DFT results

amorphous gallium zinc oxide with an atomic Ga:Zn ratio of 1:2, Ga atom (bonded to 4 O; 3.00 Å from the defect) at an O vacancy (charge 0; the missing O was bonded to 1 Ga and 3 Zn; nearest metals Zn at 1.7 Å, Zn at 1.8 Å, Zn at 1.9 Å, Ga at 3.0 Å and Zn at 3.2 Å) by LAK on r²SCAN geometries (remark: such values missed their lab check; a learned potential made the glass; includes a lasting rearrangement of the glass) → C_Q(⁷¹Ga) 18.4 MHz